Simulation summary

A (001) slab of Pd₇Cu₄In (P-1, no. 2) (film 19.8 angstroms in thickness) was studied in SevenNet-0 (machine-learned potential), where its specific surface energy equals 1.42 J/m².